First-principles data

AgAsF4 (Pmn21)
functional: GGA-PBEsol
volume: 13 Å³ per atom

HfS2I2 (P-1)
functional: PET-MAD-S 1.6+D3(BJ) (machine-learned potential)
volume: 30 Å³ per atom

Zr2N (I41/amd)
functional: r²SCAN
volume: 16 Å³ per atom

TiRu4W3 (I4/mmm)
functional: PET-OMat-S (machine-learned potential)
volume: 15 Å³ per atom